compound  case  method  remark  result
gas-phase reaction Y(OiPr)3 → Y(OiPr)2 + OiPr  -  PBE0-D3(BJ)  -  initial-state Y-O bond length for the ligand that is lost 2.026 Å; total Wiberg-Mayer bond index to the leaving ligand 0.89; relaxed force constant of the breaking bond 291 N/m; net charge on the dissociating ligand in the undissociated reactant from Bader analysis -0.75 e; ΔE_elec for dissociation into unrelaxed fragments 459 kJ/mol
(32-53) twin boundary in WC-type TaN  -  r2SCAN  not checked against measurements; a lower structure may exist  γGB 3.325 J/m²; grain-boundary free volume per unit area 0.63 Å
oxygen vacancy, low-density amorphous InGaZnO4, 4.75 g/cc  average over samples  HSE06  a learned potential made the glass; not checked against measurements  effective long-range hopping barrier with the deepest site as energy zero, charge +2 1.62 eV
the gas-phase reaction Si2Cl6 + NH3 → Si(SiCl3)Cl2(NH2) + HCl  -  transition-state theory on PBE0-D3(BJ)  not checked against measurements; the barrier from the reactants' complex may be much higher  log10(k′/s⁻¹), with k′ the pseudo-first-order rate constant at 100 Pa co-reactant and 200 °C -1.2; log10(k′/s⁻¹), with k′ the pseudo-first-order rate constant at 100 Pa co-reactant and 300 °C -0.6; log10(k′/s⁻¹), with k′ the pseudo-first-order rate constant at 100 Pa co-reactant and 400 °C -0.1
Al(CH3O)Cl2(a) → Al(CH3O)Cl(a) + Cl(a) on the Al-terminated (110) face of Al3Ta  -  optB88-vdW//rev-vdW-DF2  this method puts whole depositions too far uphill  ΔrE for separately adsorbed species 0.60 eV
F-terminated Si(110) with one F per top-layer Si atom  etch step (*Si)(*SiF)2SiF + F(g) → (*SiF)2SiF2 + *Si• (F• breaking the Si-Si back bond), 1.25 nm² supercell  r²SCAN+rVV10  -  ZPE(product) − ZPE(separated reactants) 0.06 eV
a free-standing (011) film of 10 cation layers cut from polar orthorhombic (Pca21) HfO2  polar axis c, bare  r²SCAN+rVV10  not checked against measurements; it may have no barrier to the lower form; only metastable  vacuum level step across the film (positive-polarization side minus negative-polarization side) -2.92 eV
reaction CHCHCHCO* + O* → CCHCHCO* + OH* on the Rh(111) surface  -  optB88-vdW//rev-vdW-DF2  the same calculation in rev-vdW-DF2 missed its lab check  activation barrier with respect to the separately adsorbed reactants 1.33 eV